DFT results

We ran GGA-PBE on TiSiO₄ [Cmmm] and found that its average electron effective mass is 0.83 m₀.

When ordered TaBr₂.₅Cl₁.₅ [Cm] is calculated with r2SCAN+SOC, the average electron effective mass is 1.94 m₀.

When a sheet of Janus SnSSe [P3m1] (1 layer) is calculated with revTPSS, the average electron effective mass is 0.33 m₀.

When a freestanding sheet of beta-ZrNCl (2 layers) is calculated with r2SCAN+D3(BJ), the average electron effective mass is 0.54 m₀.

We ran GGA-PBEsol on ordered AcOBr₀.₂₅Cl₀.₇₅ [I4mm] and found that its average electron effective mass is 0.51 m₀.

When ordered Mg₀.₇₅Cd₀.₂₅O [P4̄3m] is calculated with GGA-PBEsol, the average electron effective mass is 0.28 m₀.

When rutile-type SiO₂ is calculated with r²SCAN, the average electron effective mass is 0.44 m₀. In experiments on SiO2 (amorphous), the electron mass is 0.5 m_e (film, tunnelling effective mass, thermally grown thin oxide, Fowler-Nordheim tunnelling).

We ran GGA-PBEsol on ilmenite-type CaSnO₃ and found that its average electron effective mass is 0.37 m₀.

We ran GGA-PBE on HfSn₃C₄ [P4̄3m] and found that its average electron effective mass is 0.62 m₀.

When ordered Mg₀.₂Cd₀.₂Zn₀.₆S [R3m] is calculated with WC, the average electron effective mass is 0.18 m₀.

We ran GGA-PBEsol on SnGe2Si3N8 [Pm] and found that its average electron effective mass is 0.35 m₀.

We ran optB88-vdW on a freestanding sheet of Hf₃SSe₅ [R3] (2 layers) and found that its average electron effective mass is 0.38 m₀.

We ran r²SCAN on ordered Na₀.₅Li₀.₅BiO₃ [R32] and found that its average electron effective mass is 0.58 m₀.

When ordered WSe₁.₅Te₀.₅ [C2/m] is calculated with LAK (remark: doubtful), the average electron effective mass is 0.55 m₀.

We ran AM05 on Ti₂N₂S [Cmc2₁] and found that its average electron effective mass is 1.03 m₀.

When ordered HfGe₀.₅Si₀.₅O₄ [I4̄] is calculated with GGA-PBEsol, the average electron effective mass is 1.18 m₀.